Calculated properties

According to r2SCAN+SOC, a neutral zinc vacancy (V_Zn) (4-fold site) in BaPtZn3 [I4mm, no. 107] (25 atoms per supercell) has a density of states within about 0.4 eV of the Fermi level of 0.462 states/eV per atom.
According to BEEF-vdW, an arsenic substitutional on silicon (As_Si) in Ca2Pt6Si3 [P31m, no. 157] (1/9 substitution) has a density of states within about 0.4 eV of the Fermi level of 0.412 states/eV per atom.
According to PBEsol, a silicon substitutional on gallium (Si_Ga) in Fe2CoGa [P4/mmm, no. 123] (1/8 substitution) has a density of states within about 0.4 eV of the Fermi level of 0.849 states/eV per atom, a spin polarisation near the Fermi level of -55.04 %, a net spin moment of the cell of 47.42 μB and a largest spin moment on one atom of 2.438 μB.
According to r2SCAN, a zinc substitutional on indium (Zn_In) (site 1 of 3) in In6GaSb7 [C2/m, no. 12] (1/18 substitution) has a density of states within about 0.4 eV of the Fermi level of 0.545 states/eV per atom.
According to HISS, a magnesium substitutional on zinc (Mg_Zn) (next to 3 Pd) in Ba4PdCuZn2 [P-6m2, no. 187] (1/8 substitution) has a density of states within about 0.4 eV of the Fermi level of 0.734 states/eV per atom.
According to r2SCAN+rVV10, Zr4CoGa [P4/mcc, no. 124] has a density of states within about 0.4 eV of the Fermi level of 1.185 states/eV per atom.
According to PBEsol, CoNiB2 [C2/m, no. 12] has a density of states within about 0.4 eV of the Fermi level of 0.452 states/eV per atom, a shear modulus (Hill average) of 138.4 GPa, a Young's modulus (Hill average) of 360.4 GPa, a Poisson's ratio (Hill average) of 0.302, a longitudinal speed of sound in a polycrystal of 8.066 km/s and a transverse speed of sound in a polycrystal of 4.295 km/s.
According to AM05, Y4SiSe3 [I4/mmm, no. 139] has a density of states within about 0.4 eV of the Fermi level of 0.350 states/eV per atom.